When Y2Pd3Ag2 [C2/m] is calculated with r²SCAN, the nearest-neighbour bond length d(Pd–Ag) is 2.76 angstrom, the nearest-neighbour Pd–Pd distance is 2.78 angstrom and the nearest-neighbour bond length d(Y–Pd) is 2.84 angstrom.